rhombohedral CaHfO3 (R32) was studied in r2SCAN, where its D_calc equals 6.63 g/cm³, its E_compound − E_competing phases equals 87 meV per atom and its cohesive energy Ec equals 6.96 eV per atom.
Within r2SCAN, tetragonal Co2Pd8Si (P4/mmm) is found to have a D_calc of 10.32 g/cm³, a cohesive energy Ec of 4.44 eV per atom and a total DOS at the Fermi energy of 0.75 per eV per atom.